First-principles data

* cubic Sc2O3 (space group Ia-3), v_O-H_i complex, charge -1, atom: Sc with 1 H at 1.99 Å and 5 O at 2.08 to 2.26 Å, 2.0 Å from the defect: DFT-r2SCAN (remark: leaves out electrons in basins with no nucleus) Sc Bader charge q (ground state) 1.86 e, defect-induced change in the Bader charge on scandium -0.21 e